Formula, Symmetry, Case, Theory, Remark, Result, measured
Nb4C3N, Pm-3m, -, DFT-LDA, doubtful, electronic density of states near the Fermi level (within about 0.2 eV) 0.362 states/eV per atom, -
MoNaO2, R-3m, "+2.4% biaxial strain parallel to (0001), zero out-of-plane strain", r²SCAN, -, electronic density of states near the Fermi level (within about 0.2 eV) 0.294 states/eV per atom; average band velocity magnitude at E_F 6.124 10⁵ m/s, -
Mn2OS, R-3m, ferromagnetic (10-10) planes stacked antiferromagnetically, GGA-PBEsol, -, net magnetization 0.00 μB/atom, -
ZnCr4GeC2, P-6m2, -, GGA-PBEsol, -, electronic density of states near the Fermi level (within about 0.2 eV) 0.817 states/eV per atom, -
ordered W0.25Mo0.75Se2, P-6m2, -1% axial strain in the [1-100] direction, HSE06@PBE, -, calculated band gap 1.18 eV, -
B1 beryllium telluride, -, -, GGA-PBE, -, ΔH_f 0.20 eV per atom, -
PbTi3Ge4, Amm2, on the lattice of PbSi3Ge4, GGA-PBE, -, calculated band gap 0.00 eV, -
indium monophosphide (InP), I4/mcm, -, r²SCAN, -, density 5.769 g/cc; ⟨d_NN⟩ 2.722 Å; a 7.012 Å; c 6.829 Å; mean bond length between the P site and its 2 nearest neighbours 2.613 Å, "InP (zincblende, F-43m): density 4.78 g/cm³"
SnAgCa2, Amm2, -, GGA-PBEsol, -, electronic density of states near the Fermi level (within about 0.2 eV) 0.486 states/eV per atom; average band velocity magnitude at E_F 4.323 10⁵ m/s, -
GeBi2Te4, -, "freestanding sheet, ε_biax = +1% in plane", r²SCAN, -, CBM depth below vacuum 4.31 eV, -
NiPd3Co2Fe2, P2/m, under biaxial strain of -0.8% in the (001) plane, PW91, -, calculated band gap 0.00 eV, -
GeZrO4, Cmmm, -, r²SCAN, -, bulk modulus B_0 228 GPa, GeZrO4 (I41/a): bulk modulus 238 GPa
SnMnCa, P4/nmm, -, WC+SOC, not the ground state, net magnetization 1.21 μB/atom, -
AlInO3, C2/m, -, MACE-MPA-0 (machine-learned potential), -, G_VRH 64.91 GPa; E_VRH 168.9 GPa; VRH Poisson's ratio 0.301; longitudinal wave speed c_L in a polycrystal 6.639 km/s; S-wave velocity of the polycrystalline material 3.542 km/s; Debye temperature derived from elastic moduli 512.0 K, -
ordered MoSe0.5Te1.5, P3m1, under biaxial strain of +0.5% in the (0001) plane, rev-vdW-DF2, -, E(ε) − E(0) 0.551 meV atom⁻¹; ⟨σ_∥⟩ (tension positive) 0.772 GPa, -
Ru4LaP12, Im-3, -, r²SCAN, -, calculated band gap 0.00 eV, "band gap 0 eV (filled skutterudite, a metal, no gap)"
SnGe9Si2, P3m1, under biaxial strain of +2.4% in the (0001) plane, GGA-PBEsol, -, out-of-plane strain ε_⊥ for the (0001) orientation -0.744 %, -
HfSSe, -, freestanding sheet, HSE, -, calculated band gap 1.42 eV, -
InNiCo, P3m1, at the lattice parameters of CoNiGe, GGA-PBEsol, -, electronic density of states near the Fermi level (within about 0.2 eV) 0.934 states/eV per atom, -
Cu3Se2, Cmm2, -, GGA-PBEsol, -, electronic density of states near the Fermi level (within about 0.2 eV) 0.833 states/eV per atom, -
Bi2S3, -, sheet, GGA-PBEsol, -, CBM depth below vacuum 5.36 eV, -
titanium(II) bromide (TiBr2), -, freestanding sheet, r²SCAN, -, directionally averaged hole effective mass (harmonic mean) 2.166 m_e, -
TiNbRu4Al2, R-3m, -0.5% biaxial strain in the (0001) plane, GGA-PBE, -, volume per atom 14.4 Å^3/atom, -
PtGe4Se2Te3, Cm, -, GGA-PBEsol, -, electronic density of states near the Fermi level (within about 0.2 eV) 0.584 states/eV per atom, -